First-principles data

When orthorhombic Fe2Co2PtNi (Amm2) is calculated with revPBE, the density of states within about 0.2 eV of the Fermi level is 0.819 states/eV per atom, the spin polarisation near the Fermi level is -59.25 % and the largest spin moment on one atom is 2.822 μB.

We ran PBE+D3 on PbCdSe2 (P-6m2) (remark: doubtful) and found that its density of states within about 0.2 eV of the Fermi level is 0.038 states/eV per atom.

We ran DFT (LDA) on tetragonal Cu2Mn2AsSb (P4mm) (under uniaxial strain of -2.4% in the [001] direction) (remark: not the ground state) and found that its density of states within about 0.2 eV of the Fermi level is 0.549 states/eV per atom, its spin polarisation near the Fermi level is -39.03 % and its largest spin moment on one atom is 3.949 μB.

When hexagonal WPF (P-6m2) is calculated with PW91, the density of states within about 0.2 eV of the Fermi level is 0.913 states/eV per atom.